First-principles data

KAgO2 (P2/m) was studied in SevenNet-l3i5 (machine-learned potential), where its average volume per atom equals 17.1 Å^3/atom. Within HISS, the orthorhombic BaVS3 (110) surface (Cmc21) (d_slab = 23.0 Å) (remark: doubtful) is found to have an electron affinity χ of 4.07 eV. An aluminum substitutional on gallium in monoclinic GaB4As5 (Cm) (1 out of 5) was studied in DFT (PBEsol), where its computed largest E_g near the Fermi energy equals 0.299 eV and its computed energy separation between the highest filled and lowest empty states equals 0.299 eV. Within HSE06 hybrid DFT, a silver substitutional on copper in monoclinic La2Cu2Ga (C2/m) (1 out of 14) (remark: doubtful: it includes the strain energy of another functional's geometry) is found to have a substitutional energy of -0.09 eV.